{"formula": "Ta5Pd", "sg": "P4/mmm", "xc": "EAM (force field)", "remark": "without LO-TO splitting", "top zone-centre optical mode [1/cm]": 153}
{"formula": "C7H7ClO4", "sg": "P-1", "xc": "HSE06+D3(BJ)", "electron effective mass [m0]": 5.88}